compound  space group  method  result  expt.
trigonal HfTi2TaN4  P-3m1, no. 164  r²SCAN  density 10.30 g/cm³; energy above competing phases 61 meV/atom; cohesive energy 7.08 eV/atom; states at Fermi level 0.25 per eV per atom  -
sternbergite (AgFe2S3)  -  r²SCAN  density 4.24 g/cm³; energy above competing phases 6 meV/atom; cohesive energy 4.01 eV/atom  density = 4.303 g/cm³ (sternbergite, 298 K, X-ray cell volume)
tetragonal Ta6Bi2O  P-4m2, no. 115  r²SCAN+rVV10  density 15.74 g/cm³; energy above competing phases 310 meV/atom; cohesive energy 6.63 eV/atom; states at Fermi level 0.30 per eV per atom  -
tetragonal Ti6In2N  I4/mmm, no. 139  r²SCAN  density 6.06 g/cm³; energy above competing phases 39 meV/atom; cohesive energy 4.80 eV/atom; states at Fermi level 0.54 per eV per atom  -
NdAsSe  Imm2  r²SCAN+rVV10  density 6.84 g/cm³; energy above competing phases 13 meV/atom  -
Sc3GaB  Pm-3m  GGA-PBEsol  density 3.75 g/cm³; energy above competing phases 225 meV/atom; states at Fermi level 1.11 per eV per atom  -
tetragonal BiAl2Se4  P4/nnc, no. 126  r²SCAN+rVV10  density 5.09 g/cm³; energy above competing phases -38 meV/atom; cohesive energy 3.83 eV/atom  -
monoclinic VMoO5F  Pc, no. 7  r²SCAN+U  density 4.00 g/cm³; energy above competing phases 31 meV/atom  -
rhombohedral indium(III) bromide  R-3m, no. 166  r²SCAN  density 3.37 g/cm³; energy above competing phases 14 meV/atom; cohesive energy 2.61 eV/atom  InBr3 (C2/m): density = 4.74 g/cm³ (298 K), cohesive energy = 2.59 eV per atom (heats of formation)
cubic LiFe3Te4  P-43m, no. 215  r²SCAN  density 4.97 g/cm³; energy above competing phases 126 meV/atom; cohesive energy 3.28 eV/atom  -
rhombohedral CaTiCl6  R-3, no. 148  r²SCAN+rVV10  density 2.55 g/cm³; energy above competing phases 43 meV/atom; cohesive energy 4.07 eV/atom  -
CdZnAs4  P21/c  r²SCAN  density 5.24 g/cm³; energy above competing phases -6 meV/atom; cohesive energy 2.53 eV/atom  -
tetragonal LaAlN2  I-42d, no. 122  r²SCAN  density 5.71 g/cm³; cohesive energy 5.70 eV/atom  -
rhombohedral Fr2Rb2Se  R-3m, no. 166  GGA-PBEsol  density 3.49 g/cm³; energy above competing phases 65 meV/atom; states at Fermi level 0.53 per eV per atom  -
orthorhombic NaSiAsS  Amm2, no. 38  r²SCAN+rVV10  density 3.06 g/cm³; energy above competing phases 252 meV/atom; cohesive energy 3.54 eV/atom; states at Fermi level 0.24 per eV per atom  -
hexagonal Zr6ReTe2  P-62m, no. 189  r²SCAN+rVV10  density 8.39 g/cm³; energy above competing phases 22 meV/atom; cohesive energy 5.95 eV/atom; states at Fermi level 0.90 per eV per atom  -